First-principles data

formula & case & functional & remark & ¹⁷O QCC (C_Q) [MHz] \\
\hline
a-InGaZnO$_{4}$ model prepared by cooling at 270 K/ps & O atom (bonded to 3 In and 1 Ga; 3.29 Å from the defect) at an O vacancy (charge 0; the missing O was bonded to 2 In and 1 Ga; nearest metals Ga at 1.1 Å, In at 2.0 Å, In at 3.0 Å, Zn at 3.2 Å and In at 3.6 Å) & HSE06 on r2SCAN geometries & such values missed their lab check; a learned potential made the glass; includes a lasting rearrangement of the glass & -2.42 \\